DFT results

r²SCAN on HSE06 geometries predicts that a Ga atom occupying a Mg lattice site next to a Ga atom occupying a Mg lattice site in MgO (charge -1, spin 1/2, about C2h symmetry, nucleus: Mg with 6 O at 2.01 to 2.12 Å, 4.45 Å from the atom with the most spin, mean of 2 alike) (remark: this charge is never the stable one; the isotropic part lacks core polarization) has a ²⁵Mg isotropic hyperfine coupling constant of -2.65 MHz and an axial component b of the ²⁵Mg hyperfine tensor (A∥ = A_iso + 2b) of -0.26 MHz.